Calculated properties

Calculations on substitutional gold complexed with substitutional indium in Si (charge -1, spin 1/2, about Cs symmetry, nucleus: Si with 4 Si at 2.32 to 2.36 Å, 4.7 Å from the atom with the most spin, mean of 2 alike) with DD-PBE0 on HSE06 geometries yield a N↑ − N↓ in the atom's Voronoi cell of 0.016 electrons.
With DD-PBE0 on HSE06 geometries, we obtain for nitrogen replacing oxygen complexed with titanium replacing hafnium in monoclinic HfO2 in P21/c, monoclinic (charge +2, spin 1/2, on the O site with 3 Hf at a mean 2.08 Å, about C1 symmetry, nucleus: Hf with 7 O at 2.06 to 2.26 Å, 3.1 Å from the atom with the most spin) a N↑ − N↓ in the atom's Voronoi cell of 0.006 electrons.
With DD-PBE0 on HSE06 geometries, we obtain for Be on Si's site next to Be on Si's site in 4H-SiC in P63mc (4H polytype, charge -1, spin 1/2, on the hexagonal site of Si and the hexagonal site of Si, about C1 symmetry, nucleus: Si with 4 C at 1.86 to 1.90 Å, 1.86 Å from the atom with the most spin) a N↑ − N↓ in the atom's Voronoi cell of 0.005 electrons.
Calculations on silver replacing zinc complexed with sodium replacing zinc in ZnO (charge -1, spin 1/2, about Cs symmetry, nucleus: Ag with 4 O at 2.02 to 2.26 Å, part of the defect and with the most spin) with PBEsol on HSE06 geometries (remark: sensitive to the k-mesh) yield a N↑ − N↓ in the atom's Voronoi cell of 0.334 electrons.
Calculations on Co on Hf's site in HfZrO4 in Pc (polar orthorhombic phase, Hf and Zr in alternate (001) planes, charge +1, spin 1, about C1 symmetry, nucleus: Zr with 7 O at 2.08 to 2.29 Å, 3.63 Å from the atom with the most spin) with r²SCAN on HSE06 geometries (remark: a lower, rearranged state exists; the ground state is unsure) yield a N↑ − N↓ in the atom's Voronoi cell of 0.003 electrons.
With PBEsol on HSE06 geometries, we obtain for aluminum replacing germanium complexed with nitrogen replacing oxygen in rutile GeO2 (charge +1, spin 1/2, about C1 symmetry, nucleus: Ge with 5 O at 1.84 to 1.92 Å and 1 N at 1.94 Å, 1.94 Å from the atom with the most spin) (remark: this charge is never the stable one) a N↑ − N↓ in the atom's Voronoi cell of -0.003 electrons.
Calculations on phosphorus replacing germanium complexed with interstitial oxygen in zinc blende Si0.5Ge0.5 (an ordered alloy, charge 0, spin 1/2, about Cs symmetry, nucleus: Si with 4 Ge at 2.40 to 2.41 Å, 5.94 Å from the atom with the most spin, mean of 2 alike) with hybrid DFT (HSE06) (remark: this charge is never the stable one; probably depends on the cell's size; sensitive to the k-mesh) yield a N↑ − N↓ in the atom's Voronoi cell of 0.015 electrons, a s-projected spin magnetization within the atom's PAW sphere of 0.002 electrons, a p contribution to the site's PAW-sphere spin magnetisation of 0.002 electrons and a N_d↑ − N_d↓ in the atom's PAW sphere of 0.001 electrons.
With hybrid DFT (HSE06), we obtain for antimony replacing tin complexed with a tin monovacancy in cassiterite (SnO2) (charge -2, spin 1/2, about C1 symmetry, nucleus: Sn with 6 O at 2.04 to 2.09 Å, 3.98 Å from the atom with the most spin) (remark: not fully relaxed) a N↑ − N↓ in the atom's Voronoi cell of 0.000 electrons and a p contribution to the site's PAW-sphere spin magnetisation of -0.001 electrons.
With PBEsol on HSE06 geometries, we obtain for a nitrogen-vacancy complex in Ge (at the measured lattice, charge -2, spin 1/2, about Cs symmetry, nucleus: Ge with 3 Ge at 2.48 to 2.53 Å, with the most spin, mean of 2 alike) (remark: probably depends on the cell's size; sensitive to the k-mesh) a N↑ − N↓ in the atom's Voronoi cell of 0.121 electrons.
With hybrid DFT (HSE06), we obtain for chlorine replacing oxygen complexed with gallium replacing aluminum in alpha-Al2O3 in R-3c, rhombohedral (charge +2, spin 1/2, about C1 symmetry, nucleus: Al with 6 O at 1.81 to 2.02 Å, 1.86 Å from the atom with the most spin) a N↑ − N↓ in the atom's Voronoi cell of -0.009 electrons, a s-projected spin magnetization within the atom's PAW sphere of -0.003 electrons, a p contribution to the site's PAW-sphere spin magnetisation of -0.005 electrons and a N_d↑ − N_d↓ in the atom's PAW sphere of -0.002 electrons.
Calculations on Pt on Ga's site in zinc-blende GaAs in F-43m (charge -2, spin 1/2, about Cs symmetry, nucleus: As with 1 Pt at 2.42 Å and 3 Ga at 2.43 to 2.44 Å, 2.42 Å from the atom with the most spin) with hybrid DFT (HSE06) yield a N↑ − N↓ in the atom's Voronoi cell of 0.164 electrons, a s-projected spin magnetization within the atom's PAW sphere of 0.020 electrons, a p contribution to the site's PAW-sphere spin magnetisation of 0.068 electrons and a N_d↑ − N_d↓ in the atom's PAW sphere of 0.001 electrons.
With r²SCAN on HSE06 geometries, we obtain for hafnium replacing indium complexed with an oxygen self-interstitial in c-In2O3 (charge 0, spin 1/2, on the In site with 6 O at a mean 2.19 Å, about C1 symmetry, nucleus: In with 6 O at 2.12 to 2.27 Å, 2.58 Å from the atom with the most spin) (remark: this charge is never the stable one) a N↑ − N↓ in the atom's Voronoi cell of 0.002 electrons.